{"compound": "Ti2CoPd", "space_group": "P4/mmm", "system": "(110) surface, 9.9 Å film", "method": "MACE-MPA-0 (machine-learned potential)", "surface energy [J/m²]": 1.76}
{"compound": "Ga7N2P3As2", "space_group": "P1", "system": "neutral Ga vacancy (site 6 of 7), 28-atom cell", "method": "DFT-PBEsol", "theoretical gap between filled and empty levels [eV]": 0.000}
{"compound": "In3Al2N2P3", "space_group": "Imm2", "system": "(100) surface, 7.5 Å film", "method": "HSE12s", "theoretical band gap [eV]": 1.32}
{"compound": "Co2Ge", "space_group": "P4/nmm", "system": "neutral B interstitial, 24-atom cell", "method": "BEEF-vdW", "density of states within about 0.4 eV of the Fermi level [states/eV per atom]": 1.012, "spin polarisation near the Fermi level [%]": -37.68, "net spin moment of the cell [μB]": 10.69, "largest spin moment on one atom [μB]": 1.282}
{"compound": "RhNi3", "system": "(100) film, about 8 Å thick ({0001} on the underlying hexagonal axes), with Pd for the outermost Ni", "method": "DFT-r2SCAN", "work function [eV]": 5.18}
{"compound": "FeCo3Ni8", "space_group": "P-31m", "system": "(10-10) surface plane, 7.4 Å film", "method": "DFT-PBEsol", "surface energy [J/m²]": 2.84}
{"compound": "Rh7Pd", "space_group": "Fm-3m", "system": "Zn substituting for Pd, 1 in 4", "method": "MS-B86bl", "remark": "doubtful: it includes the strain energy of another functional's geometry", "substitution energy [eV]": -0.78}
{"compound": "RbNiInCl6", "space_group": "P312", "system": "(11-20) surface plane, 6.3 Å film", "method": "SOGGA", "largest spin moment on one atom [μB]": 1.457}
{"compound": "TiRhCuAl", "space_group": "F-43m", "system": "substitutional silicon on the aluminum site, 1 in 8", "method": "DFT-HSE06", "remark": "doubtful: it includes the strain energy of another functional's geometry", "substitution energy [eV]": 0.13}
{"compound": "ordered Zr0.8Ti0.2Zn", "space_group": "P4/mmm", "system": "(110) surface plane, 4.6 Å film", "method": "DFT-r2SCAN", "surface energy [J/m²]": 1.87}
{"compound": "LaAlWO6", "space_group": "P312", "system": "(11-20) surface, 5.1 Å film", "method": "DFT-r2SCAN", "ionization potential [eV]": 7.65}
{"compound": "Ca4AlSn3", "space_group": "I4/mcm", "system": "(101) surface plane, 13.3 Å film", "method": "DFT (LDA)", "work function [eV]": 3.36}